Task: estimate the r2SCAN+D3(BJ) result for trigonal C1 F6 Si2 Ti6 (P3̄1m).
Answer: calculated density 3.769 g cm⁻³, mean nearest-neighbor separation 2.120 Å, a-axis lattice constant 5.903 Å, c 6.852 Å, average distance between C and its 6 nearest neighbours 2.068 Å and average distance between Si and its 6 nearest neighbours 2.499 Å

Q: What does r²SCAN give for Ta3Nb3W4Mo2 (I4/mmm)?
A: The calculated density is 14.43 g cm⁻³, the mean nearest-neighbor separation is 2.791 Å, the a-axis lattice constant is 4.558 Å, the c is 19.38 Å, the average distance between Ta and its 8 nearest neighbours is 2.793 Å and the average distance between Nb and its 8 nearest neighbours is 2.793 Å.

Q: What does r²SCAN give for orthorhombic Co2 Si3 Ti3 (Cmcm)?
A: The calculated density is 5.349 g cm⁻³, the mean nearest-neighbor separation is 2.353 Å, the a-axis lattice constant is 3.666 Å, the cell length b is 9.624 Å, the c is 12.17 Å and the average distance between Ti and its 15 nearest neighbours is 2.885 Å.

Task: estimate the r²SCAN result for orthorhombic Pb3 Pd1 Sr1 (Fmm2).
Answer: calculated density 9.256 g cm⁻³, mean nearest-neighbor separation 2.907 Å and average distance between Sr and its 17 nearest neighbours 3.838 Å